Simulation summary

r2SCAN+rVV10 gives a LaPb3(100)/Fe2O3(10-11) stack (remark: this method failed a lab check: work of separation) a work of separation of 1.87 J/m².